Calculated properties

crystal; symmetry; method; remark; energy of mixing from LaPdZn and LaPdSn in the Pnma structure [meV/atom]
La4Pd4Sn3Zn; Pm; rev-vdW-DF2; doubtful: it includes the strain energy of another functional's geometry; 14.96